First-principles data

With mBEEF, we obtain for a neutral La antisite on the Mg site in Mg2LaSi2 in #139 (25-atom supercell) a near-Fermi-level density of states (DOS, window half-width ≈ 0.4 eV) of 0.424 states/eV per atom.
With vdW-DF3-opt2, we obtain for the (1 1 0) face of Ag4Zn in #12 (10.2 Å thin film) a WF of 4.45 eV.
With PBEsol+DMFT, we obtain for Cr2Co2C in C2/m a largest local d moment surviving at long times in the paramagnet of 0.574 μB, a max. instantaneous d moment of 1.915 μB and a mass enhancement m*/m of 1.724.
Calculations on the (110) surface of Pb5S4Se in I4/m (13.3 Å film) with HSE06 yield an EA of 3.16 eV.
Calculations on Sc on the Ti site in ordered Zr0.5Ti0.5PdCuAl in #115 (substituted fraction x = 1/4) with r2SCAN+SOC yield a near-Fermi-level density of states (DOS, window half-width ≈ 0.4 eV) of 0.445 states/eV per atom.
Calculations on Ca4IrPt in #15 with PBEsol yield a mean atomic volume of 26.0 A^3/atom.
With PBEsol, we obtain for the (11-20) face of PtNiAgAl3 in #156 (4.3 Å thin film) a surface energy γ of 1.62 J m⁻².
With LDA, we obtain for the (10-10) surface of NiIn6Bi2 in P-62m (20.6 Å film) (remark: doubtful) a near-Fermi-level density of states (DOS, window half-width ≈ 0.2 eV) of 0.447 states/eV per atom.
Calculations on In on the Sn site in a sheet of SnO2 (substituted fraction x = 1/12) with PBEsol yield a WF of 8.27 eV.
With r2SCAN, we obtain for Fe4CoGa in #123 a near-Fermi-level density of states (DOS, window half-width ≈ 0.4 eV) of 0.562 states/eV per atom, an electron spin polarization in an energy window around E_F of -45.90 % and a maximum local spin moment of 2.915 μB.
With r2SCAN, we obtain for the (1 1 0) face of MoCo2Al in #225 (10.3 Å thin film) a magnetization M of 0.51 μ_B/atom.
Calculations on a neutral N vacancy (site 1 of 3) in PbN3Cl in P21/m (40-atom cell) with DD-RSH-CAM yield a calculated largest energy gap near the Fermi level of 2.664 eV, a calculated E_gap (HOMO-LUMO) of 1.665 eV, a total magnetic moment per cell of 1 μB and a maximum local spin moment of 0.197 μB.